* Al8SbAs7 (F-43m, no. 216), titanium in an interstitial position (Ti(i)), alloy with an ordered atomic arrangement: DD-RSH-CAM distance from the Ti atom to its nearest neighbour, Al (charge +2) 2.70 Å, distance from the Ti atom to its nearest neighbour, Al (charge +1) 2.65 Å